We ran HSE06 (relaxed in HSE06) on amorphous indium gallium zinc oxide (In:Ga:Zn = 2:1:1 in atomic ratio) with interstitial oxygen (Fermi level at the conduction band edge, relative to ½O2) (remark: a learned potential made the glass; not checked against measurements, and a related check on crystals missed) and found that its standard deviation over sites of the formation energy (charge -2) is 0.34 eV.
We ran HSE06 ΔSCF on an O atom (bonded to 1 Ga at 1.85 Å and 3 Zn at 2.06 to 2.18 Å; 4.9 Å from the defect's centre; 5.9 Å into the amorphous InGaZn4O7 from the other interface) at an O vacancy (charge +2; 5.5 Å into the amorphous InGaZn4O7 from the interface) in a stack of amorphous HfO2 on amorphous InGaZn4O7 (remark: atoms' shifts narrowly missed their lab check; one small model of the interface; includes a wider rearrangement of the stack) and found that its core-level O 1s binding-energy shift (relative to the mean line inside the amorphous InGaZn4O7 without the defect) is 0.58 eV.
When an ordered monolayer of the carboxylic acid C9H18O2 (R-COOH → RCOO* + ½ H2, R = octyl) on clean Pd(111) (molecules packed at 3.81 per nm², 1 to a cell) is calculated with rev-vdW-DF2 (remark: this kind of calculation missed its lab check; r2SCAN+rVV10's magnetism here may be an artefact; such tilts were far too large), the tilt of the tails from the surface normal is 50 degrees.
We ran LAK on r²SCAN geometries on a Zn atom (bonded to 4 O; 2.78 Å from the defect) at an O vacancy holding one H (charge +1; as H on metal; the missing O was bonded to 3 Ga; nearest metals Ga at 1.8 Å, Ga at 1.8 Å, Ga at 2.0 Å, Zn at 2.9 Å and Ga at 3.0 Å) in amorphous Ga-Zn oxide (Ga:Zn = 5:1) (remark: such values missed their lab check; a learned potential made the glass; the sign means little, as η is near 1) and found that its quadrupole coupling C_Q of ⁶⁷Zn is -12.1 MHz.